Compound; Case; Theory; Remark; Relative electronic free energy at a hole concentration of 3×10¹³ cm⁻² (AbA BcB stacking as reference) [meV per unit cell]; Relative electronic free energy at a hole concentration of 1×10¹³ cm⁻² (AbA BcB stacking as reference) [meV per unit cell]; Relative electronic free energy at a hole concentration of 0.3×10¹³ cm⁻² (AbA BcB stacking as reference) [meV per unit cell]; Electronic free energy relative to AbA BcB stacking with no carriers [meV per unit cell]; Electronic free energy measured from the AbA BcB registry at an n-type carrier density of 0.3×10¹³ cm⁻² [meV per unit cell]; Electronic free energy measured from the AbA BcB registry at an n-type carrier density of 1×10¹³ cm⁻² [meV per unit cell]
parallel bilayer of H-MoTe2 midway between AbA BcB and AbA CaC stacking; site order bottom to top, uppercase = anion, symmetric double-gate doping, T_el = 300 K, fixed ions; rev-vdW-DF2; not checked against measurements; 23.38; 22.88; 22.61; 22.48; 22.49; 22.48
a parallel bilayer of MoS2 midway between AbA BcB and AbA CaC stacking; sites lettered from the bottom, anions in capitals, doped by two symmetric gates, carriers at 300 K, atoms held fixed; rev-vdW-DF2; not checked against measurements; 17.36; 16.66; 16.35; 16.21; 16.23; 16.24